Within DFT-LDA, a neutral O interstitial in KFeCl4 (space group P21/c) (24-atom cell) is found to have a total magnetization of the cell of 20 Bohr magnetons and a highest spin moment of any atom of 3.769 Bohr magnetons.

Neutral interstitial nitrogen in ZrSi5N8 (space group I-4) (periodic cell with 28 atoms) was studied in r2SCAN meta-GGA, where its total magnetization of the cell equals 1 Bohr magnetons and its highest spin moment of any atom equals 0.312 Bohr magnetons.

Within PBE+U, scandium substituting for calcium (site 1 of 2) in MnCa3O4 (space group C2/m) (8.33% scandium-substituted, +0.5% equibiaxial strain in (010) ∥ cubic {110}) is found to have a total magnetization of the cell of 19.07 Bohr magnetons and a highest spin moment of any atom of 4.537 Bohr magnetons.

Calcium substituting for lithium in CoSr2LiN2 (space group P4_2/mnm) (1 out of 4) was studied in DFT (PBE) (remark: doubtful: the moment doesn't fit the electron count, so bands are partly filled on this k-mesh), where its total magnetization of the cell equals 7.222 Bohr magnetons and its highest spin moment of any atom equals 1.506 Bohr magnetons.

Within DFT-LDA, a neutral Ga vacancy (next to 3 As and 1 Sb) in Ga3PAsSb (space group P3m1) (24-atom cell) (remark: doubtful) is found to have a total magnetization of the cell of 0.000 Bohr magnetons and a highest spin moment of any atom of 0.000 Bohr magnetons.

A neutral zinc vacancy (site 3 of 3) in Zn4Cd3MgO8 (space group Cm) (periodic cell with 32 atoms) was studied in r²SCAN+rVV10, where its total magnetization of the cell equals 1.93 Bohr magnetons and its highest spin moment of any atom equals 0.358 Bohr magnetons.

Within DFT (PBEsol), nitrogen substituting for oxygen (next to 2 Ta) in TaK2SbO6 (space group P4/mmm) (with 8.33% nitrogen) is found to have a total magnetization of the cell of 1 Bohr magnetons and a highest spin moment of any atom of 0.532 Bohr magnetons.

Within r2SCAN meta-GGA, Hg substituting for Al in ScIn2AlN4 (space group P-42m) (1 in 4) is found to have a total magnetization of the cell of 1 Bohr magnetons and a highest spin moment of any atom of 0.142 Bohr magnetons.

Nitrogen substituting for oxygen (3-fold site) in ZnMgGe2O6 (space group R3) (1 out of 24) was studied in r2SCAN meta-GGA, where its total magnetization of the cell equals 1 Bohr magnetons and its highest spin moment of any atom equals 0.603 Bohr magnetons.

Within r2SCAN meta-GGA, a neutral carbon vacancy (6-fold site) in rhombohedral tetraaluminium tricarbide (space group R-3m) (biaxial ε_∥ = +1.5% on (0001), 49 atoms/cell) is found to have a total magnetization of the cell of 2 Bohr magnetons and a highest spin moment of any atom of 0.060 Bohr magnetons.

A neutral hydrogen interstitial in ZrHfSi2O8 (space group I-4m2) (periodic cell with 36 atoms) was studied in DFT (PBEsol) (remark: doubtful: the moment doesn't fit the electron count, so bands are partly filled on this k-mesh), where its total magnetization of the cell equals 0.830 Bohr magnetons and its highest spin moment of any atom equals 0.425 Bohr magnetons.

Within DFT-LDA, aluminum substituting for hafnium (6-fold site) in Hf5SiN8 (space group F-43m) (with 20% aluminum) (remark: doubtful: the moment doesn't fit the electron count, so bands are partly filled on this k-mesh) is found to have a total magnetization of the cell of 0.774 Bohr magnetons and a highest spin moment of any atom of 0.086 Bohr magnetons.

Ga substituting for Ge (site 2 of 2) in PbGe3O8 (space group Immm) (1 in 6) was studied in DFT (PBEsol) (remark: doubtful), where its total magnetization of the cell equals 0.376 Bohr magnetons and its highest spin moment of any atom equals 0.072 Bohr magnetons.

Within HSE06 hybrid DFT, zinc substituting for gallium in GaScYN3 (space group P3m1) (1 out of 4) (remark: doubtful) is found to have a total magnetization of the cell of 0.250 Bohr magnetons and a highest spin moment of any atom of 0.031 Bohr magnetons.

A neutral hydrogen interstitial in TiSiC2 (space group P6_3mc) (periodic cell with 32 atoms) was studied in mBJ (remark: doubtful: the moment doesn't fit the electron count, so bands are partly filled on this k-mesh), where its total magnetization of the cell equals 0.865 Bohr magnetons and its highest spin moment of any atom equals 0.120 Bohr magnetons.

Within PBE+D2, a neutral magnesium vacancy in Zn2CdMgO4 (space group P3m1) (periodic cell with 32 atoms) (remark: doubtful: the moment doesn't fit the electron count, so bands are partly filled on this k-mesh) is found to have a total magnetization of the cell of 1.75 Bohr magnetons and a highest spin moment of any atom of 0.305 Bohr magnetons.

A neutral oxygen vacancy in H4FeO2Cl2 (space group C2/m) (periodic cell with 36 atoms) was studied in r2SCAN meta-GGA, where its total magnetization of the cell equals 16 Bohr magnetons and its highest spin moment of any atom equals 3.659 Bohr magnetons.

Within PW91, antimony substituting for zinc (next to 3 S and 1 Se) in Zn2SSe (space group R3m) (1 out of 14) is found to have a total magnetization of the cell of 1 Bohr magnetons and a highest spin moment of any atom of 0.255 Bohr magnetons.

Within r2SCAN meta-GGA, neutral antisite iron on the selenium sublattice in Fe2Se3O9 (space group P6_3/m) (periodic cell with 28 atoms) (remark: not the ground state) is found to have a total magnetization of the cell of 22 Bohr magnetons and a highest spin moment of any atom of 4.107 Bohr magnetons.

Within PBE0, carbon substituting for nitrogen (site 2 of 6) in Al2GaN3 (space group P3m1) (with 4.17% carbon) (remark: doubtful) is found to have a total magnetization of the cell of 1 Bohr magnetons and a highest spin moment of any atom of 0.419 Bohr magnetons.

Bismuth substituting for tellurium in cadmium(II) telluride (space group P3m1) (1 out of 18) was studied in HSE06 hybrid DFT (remark: doubtful), where its total magnetization of the cell equals 1 Bohr magnetons.

As substituting for Se (site 5 of 7) in Sn4SSe7 (space group P3m1) (1 in 21) was studied in PBE+D3(BJ) (remark: doubtful), where its total magnetization of the cell equals 0.189 Bohr magnetons and its highest spin moment of any atom equals 0.030 Bohr magnetons.

Indium substituting for molybdenum (site 1 of 4) in Mo4S5Se3 (space group P3m1) (1 out of 12) was studied in PBE+D3(BJ) (remark: doubtful: the moment doesn't fit the electron count, so bands are partly filled on this k-mesh), where its total magnetization of the cell equals 0.751 Bohr magnetons and its highest spin moment of any atom equals 0.187 Bohr magnetons.

Sulfur substituting for bromine in a sheet of zirconium nitride bromide (with 12.5% sulfur) was studied in DFT (PBEsol) (remark: doubtful), where its total magnetization of the cell equals 1 Bohr magnetons and its highest spin moment of any atom equals 0.184 Bohr magnetons.